DFT results

When intermetallic Ag2Au5Al3 in C2/c, monoclinic is calculated with r²SCAN, the mean atoms-in-molecules (AIM) charge on Ag is 0.07 e, the mean atoms-in-molecules (AIM) charge on Au is -1.12 e and the mean atoms-in-molecules (AIM) charge on Al is 1.82 e.